Calculated properties

HSE06 run on Li3MgScZrN4 (space group Cm) finished: calculated electronic band gap = 2.82 eV
r²SCAN+rVV10 run on K3AlTe3 (space group P21/c) finished: calculated electronic band gap = 2.75 eV
HSE06 run on CaMg3O4 (space group Cmmm) finished: calculated electronic band gap = 5.81 eV
HSE06 run on Ba18Y11BiMo6O54 (space group P-1) finished: calculated electronic band gap = 0.98 eV
HSE06+D3 run on K5SbTe (space group P63/mmc) finished: calculated electronic band gap = 1.26 eV
r2SCAN run on calcium ferrite-type NaScTiO4 finished: calculated electronic band gap = 3.05 eV
revTPSS run on Mg4In2N (space group I41/amd) finished: calculated electronic band gap = 0.00 eV
r²SCAN+U run on KNi4O8 (space group R-3m) finished: calculated electronic band gap = 0.09 eV
HSE06 run on calcium peroxide (CaO2) (space group C2/c) finished: calculated electronic band gap = 5.30 eV
G0W0 with spin-orbit coupling run on β-NaFeO2-type cadmium germanium nitride finished: calculated electronic band gap = 2.28 eV
HSE06 run on La2HgTiO6 (space group P21/c) finished: calculated electronic band gap = 3.52 eV
HSE06 run on Ca2CuH5 (space group Ama2) finished: calculated electronic band gap = 2.88 eV
r2SCAN run on MgInAlO4 (space group P4122) finished: calculated electronic band gap = 3.14 eV
HSEsol run on LuHfTaO6 (space group P212121) finished: calculated electronic band gap = 5.77 eV
HSE06 run on MgIn2Se2S2 (space group R-3m) finished: calculated electronic band gap = 2.14 eV
HSE06 run on BaLaCuS3 (space group Pnma) finished: calculated electronic band gap = 1.92 eV
r2SCAN run on Ti2Ni4Pd5Zn (space group P4/mmm) finished: calculated electronic band gap = 0.00 eV
r2SCAN run on Na7Pr16CuGeRu7O48 (space group P-1) (remark: 4f levels left out) finished: calculated electronic band gap = 0.37 eV
r2SCAN run on Mg4Zr4Ta2Mo6In2C9 (space group C2/m) finished: calculated electronic band gap = 0.00 eV
HSE06 run on ordered In0.0625Ga0.9375N (space group I-43m) finished: calculated electronic band gap = 2.76 eV
r2SCAN run on KTlLa4O4Te3 (space group C2/m) finished: calculated electronic band gap = 1.30 eV
HSE06 run on BaInAlO4 (space group P63) finished: calculated electronic band gap = 4.36 eV
r²SCAN+rVV10 run on Pb26BeS27 (space group R3m) finished: calculated electronic band gap = 0.78 eV
r2SCAN run on CsLa5Al2N2 (space group P4/mmm) finished: calculated electronic band gap = 0.00 eV